First-principles data

compound, space group, case, theory, electronic DOS in a window of about ±0.2 eV centered on the Fermi energy [states/eV per atom], mean Fermi speed [10⁵ m/s]
Rh2AuGe, Fm-3m, on the lattice of Rh2CuGe, rSCAN, 0.435, 4.599